First-principles data

- BaAuSb (P63/mmc): r²SCAN magnetization M 0.00 μ_B/atom
- BiAu2ThLa4 (I4/mcm): r²SCAN+rVV10 magnetization M 0.34 μ_B/atom
- Hf2Si3 (P-4m2): r²SCAN magnetization M 0.00 μ_B/atom
- Hf2CdSrO6 (R-3): r²SCAN magnetization M 0.00 μ_B/atom
- Yb2GeS4 (Pnma): r²SCAN+rVV10 (remark: the magnetic order is undecided) magnetization M 0.00 μ_B/atom
- GeSb4Se7 (P-3m1): vdW-DF-cx magnetization M 0.00 μ_B/atom
- Mn2HfN3 (C2/m): r²SCAN magnetization M 0.00 μ_B/atom
- AlZn4TlLi2S8 (P-42m): r²SCAN+rVV10 magnetization M 0.00 μ_B/atom